Crystal, Symmetry, Case, Theory, Remark, Ionization energy [eV], lab value
SrCd2P2(0001) slab, P-3m1, 22.0 Å film, WC, -, 4.26, -
BiSbSTe2, R3m, "2D sheet, 2 layers", PBE+D3(BJ), doubtful, 4.34, -
t-ZrO2(100) slab, -, 9.0 Å film, DFT-PBEsol, -, 5.15, -
α-cristobalite SiO2(001) slab, -, 6.8 Å film, HSE06@PBE, -, 9.29, SiO2 (amorphous): ionisation energy = 9.4 eV
InAlSb2(11-20) slab, R3m, 8.9 Å film, DFT-PBEsol, -, 4.66, -
BeAgGaS3, P-1, "(100) surface, 9.7 Å film", DFT (LDA), -, 5.97, -
BaHfN2(11-20) slab, R3m, 9.1 Å film, optB88-vdW, -, 2.39, -
GeSb2S2Te2, -, 2D sheet, DFT-r2SCAN, doubtful, 5.09, -